Simulation summary

With r²SCAN, we obtain for a vacancy on the O sublattice complexed with substitutional B on the Mg site in magnesium oxide MgO (charge 0, Cs symmetry) an average distance between the defect B atom and 2 neighboring O atoms of 1.523 Å and a total spin moment m$_{spin}$ of 1 Bohr magnetons.